We ran PBEsol on CoCuAl intermetallic (I4mm) (on the lattice of CoAgAl) (remark: doubtful) and found that its density of states within about 0.2 eV of the Fermi level is 0.613 states/eV per atom.
We ran PBE+rVV10L on WSeTe (P3m1) (-1.2% biaxial strain in the (0001) plane) and found that its volume is 22.6 Å³/atom.
We ran r2SCANh on hafnium platinum nickel germanide (Hf2PtNiGe2) (P-4m2) and found that its calculated band gap is 0.75 eV.
We ran SevenNet-0 (machine-learned potential) on ordered Mg0.2Zn0.8O (R3m) and found that its energy of formation is -1.70 eV/atom.
When ordered Y3Sc0.5In0.5N4 (C2/m) (+2.25% uniaxial strain along [001]) is calculated with PBE, the longest distance from Y to its first shell of neighbours is 2.491 Å and the mean transverse strain is -0.466 %.
We ran r2SCAN on Ga2BAs3 (P3m1) (+2% biaxial strain in the (0001) plane, other dimensions held) and found that its energy relative to the unstrained cell is 9.561 meV/atom and its mean in-plane stress, positive in tension is 3.750 GPa.
When SnGe2O6 (C2) (-1.2% biaxial strain in the (001) plane) is calculated with TPSS, the energy relative to the unstrained cell is 0.869 meV/atom and the mean in-plane stress, positive in tension is -0.567 GPa.
When an ultrathin sheet of ordered SnS1.5Se0.5 (+1% biaxial strain in its plane) is calculated with PBEsol, the calculated smallest direct gap is 1.162 eV.